cesium vanadium oxide (CsV3O8) (P21/m, No. 11) / r²SCAN+rVV10 / shear modulus 21 GPa / Young's modulus 53 GPa
barium sulfide (Ba8S7) (Fm-3m, No. 225) / DFT-HSE06 / calculated band gap 0.00 eV
barium hafnium selenide (BaHfSe3) (Pnma, No. 62) / r²SCAN+rVV10 / density 6.78 g/cm³ / energy above competing phases -32 meV/atom / cohesive energy 5.35 eV/atom
sodium titanium telluride (Na2Ti3Te2) (I4/mmm, No. 139) / r²SCAN+rVV10 / density 4.46 g/cm³ / energy above competing phases 205 meV/atom / cohesive energy 3.67 eV/atom / states at Fermi level 0.70 per eV per atom
K3TeF (Pm-3m, No. 221) / QSGW / calculated band gap 5.34 eV
Sn2Nb2O7 (Pc), (011) surface / DFT-r2SCAN (remark: perhaps lowered by a distortion) / surface energy 0.45 J/m2
YTaN2 (P63/mmc), (10-10) surface / DFT-r2SCAN / surface energy 2.06 J/m2
Ti3Sn2O8 (R-3m) / DFT-r2SCAN / calculated band gap 1.58 eV
Zr2CTe (P63/mmc, No. 194) / DFT-r2SCAN / net magnetic moment 0.00 μB/atom
Th3Ni4Sb4 (I-42m) / DFT-r2SCAN / density 8.75 g/cm³ / cohesive energy 4.89 eV/atom
NbO-type ReN(100), slab: large / BEEF-vdW, on RPBE's structures / adsorption energy of H by BEEF-vdW -0.52 eV / adsorption energy of N by BEEF-vdW -0.17 eV / adsorption energy of H less that of N by BEEF-vdW -0.35 eV
YAlB2O6 (R-3, No. 148) / DFT-r2SCAN / volume 9.7 Å³/atom
W4HfMg9Li2O24 (R3, No. 146) / r²SCAN+U / formation energy -2.77 eV/atom
rubidium lanthanum palladium arsenide (Rb2LaPd5As2) (I4/mmm, No. 139) / DFT-r2SCAN / density 6.99 g/cm³ / energy above competing phases 16 meV/atom / cohesive energy 3.83 eV/atom / states at Fermi level 0.23 per eV per atom
Zr-Pd-Zn compound ZrPd6Zn (P4/mmm, No. 123) / DFT-r2SCAN / density 10.77 g/cm³ / energy above competing phases 10 meV/atom / cohesive energy 4.59 eV/atom / states at Fermi level 0.52 per eV per atom
Y-Co compound YCo (Pm-3m, No. 221) / DFT-r2SCAN / calculated band gap 0.00 eV